DFT results

Compound  Symmetry  Functional  Remark  Result
Lu3CuSnSe7  P63  MACE-MPA-0 (machine-learned potential)  doubtful  lowest optical phonon frequency at Γ (imaginary shown as negative) 20.23 1/cm
In2Ga4SeS5  Cm  rev-vdW-DF2  -  volume per atom 24 Å³/atom
SrLaAsSe  P21/m  r2SCAN  -  volume per atom 31 Å³/atom
trigonal Au1 Bi1 Pd2 Sn1  P3m1  MACE-MPA-0 (machine-learned potential)  -  volume per atom 24 Å³/atom